Computed values

CaZrPbO5 (P-1, no. 2), ε = +2.4% along [100], all other strain components zero by DD-RSH-CAM+SOC → calculated minimum direct band gap 4.040 eV
Ba2Cu2STeSe (Cm), -1% biaxial strain in the (001) plane by DFT-LDA → calculated minimum direct band gap 0.874 eV
Ni2Cu3Al2 (C2/m, no. 12) by BEEF-vdW → mean atomic volume 12.3 Å3/atom
Ge4SF6 (R3, no. 146), pressurized to 4.5 GPa by r2SCAN+D3(BJ) → calculated band-gap energy 3.02 eV
WMo3 (Immm, no. 71) by HISS → calculated band-gap energy 0.00 eV
CsRb2KH4 (Cmmm, no. 65) by PET-OMAD-S (machine-learned potential) → mean atomic volume 26.2 Å3/atom
La2Pd2SnAs (P-6m2) by r2SCAN meta-GGA → mean atomic volume 24.4 Å3/atom
Ag6N2O6SeS (R3) by HLE17 → average electron effective mass 0.52 mₑ
CaLaPdZn2 (Imm2, no. 44), (100) biaxial strain, ε = +2.4% by r2SCAN meta-GGA → maximum first-shell bond length around lanthanum 3.887 Å, strain component in the direction normal to (100) -1.740 %
LaBi2O4Br (P4/mmm, no. 123), +0.8% [100] uniaxial strain by WC → strain energy Es 0.396 meV/atom, applied uniaxial stress (σ > 0 for tension) 0.913 GPa
Ag2In2Sb (P-3m1) by r2SCAN meta-GGA → DOS within ~0.2 eV of EF 0.440 states/eV per atom
zinc-blende AlP, (111) biaxial strain, ε = -1.6% by GFN1-xTB (tight binding) → strain energy Es 5.372 meV/atom, mean in-plane normal stress in the tension-positive convention -2.610 GPa